transition-state theory on optB88-vdW//r2SCAN+rVV10 (no better than guessing on published processes) run on Si(110), with one H on each top Si atom versus methylated amorphous SiO2 (a model of SiOCH), with 2.8 Si-CH3 and 1.4 OH per nm², initial uptake of tricarbonyl(2,3-dimethylbutadiene)ruthenium with no inhibitor, precursor pressure of 10 Pa (remark: r2SCAN+rVV10 missed its lab check on sticking probabilities; first steps on ideal surfaces, not a film's selectivity; one patch of a glass that a learned potential made; the limits are for a further step that takes 1 s or no time; the slab may have a lower form; this approach missed its lab check on selectivity; uptake on SiOCH may be too low) finished: lower limit of log10 of the uptake rate on H-terminated Si(110) over that on SiOCH at 250 °C = -4.1, lower limit of log10 of the uptake rate on H-terminated Si(110) over that on SiOCH at 350 °C = -3.1, upper limit of log10 of the precursor uptake rate on H-terminated Si(110) divided by that on SiOCH at 250 °C = -2.3, upper limit of log10 of the precursor uptake rate on H-terminated Si(110) divided by that on SiOCH at 350 °C = -0.6
optB88-vdW//r2SCAN+rVV10 run on amorphous MoO3 with 4.1 OH per nm² (a model of molybdenum's native oxide), reaction Ru(tmm)(CO)3 → Ru(tmm)(CO)2* + CO (Ru(tmm)(CO)3 = tricarbonyl(trimethylenemethane)ruthenium) at a full inhibitor layer of butanethiol (bound by BuSH + OH* → C4H9S* + H2O; 4.1 per nm²), 1.46 nm² cell (remark: not checked against measurements; an unconfirmed saddle; one patch of a glass that a learned potential made) finished: saddle-point energy relative to the isolated reactants = 1.69 eV, barrier height measured from the adsorbed state = 2.68 eV, TS energy on the inhibited surface relative to that on the uninhibited surface, each at its best site = 1.21 eV
transition-state theory on r2SCAN+rVV10 run on clean TiN(100) surface, reaction LaCp3 → C15H14La* + H* (by C-H scission, on the surface's metal atoms; LaCp3 = tris(cyclopentadienyl)lanthanum), 1.16 nm² supercell, gas pressure 10 Pa (remark: this method missed its lab check on sticking probabilities) finished: Arrhenius activation energy for reaction from the adsorbed state (250 °C) = 0.99 eV, log10 of the prefactor of the reaction from the adsorbed state in s⁻¹ at 250 °C = 13.6, log10(k/s⁻¹) from the adsorbed state at 250 °C = 4.0, log10 of the reverse rate constant in s⁻¹ at 250 °C = 1.9, log10 of the reaction probability at 250 °C = -2.8
rev-vdW-DF2//r2SCAN+rVV10 run on bare amorphous HfO2, reaction Hf(NMe2)4 → Hf(NMe2)3* + NMe2* (Hf(NMe2)4 = tetrakis(dimethylamido)hafnium) at a full inhibitor layer of aniline (bound by aniline → C6H6N* + H*; 1.7 per nm²), less one molecule per cell,, 1.19 nm² cell (remark: not checked against measurements; one patch of a glass that a learned potential made; other bonds change too; the reference layer relaxed to a lower form) finished: energy of the adsorbed products relative to the separated reactants = -3.49 eV